First-principles data

| Compound | Space group | System | Theory | D(E) averaged from about 0.4 eV below to about 0.4 eV above EF [states/eV per atom] | Spin polarisation of the electronic states near the Fermi level [%] | Total spin moment per cell [μB] | Highest spin moment of any atom [μB] |
|---|---|---|---|---|---|---|---|
| CoGeMnRh | F4̄3m | gallium on the cobalt site, 12.5% Ga | DFT-r2SCAN | 0.308 | 48.07 | 40.15 | 3.642 |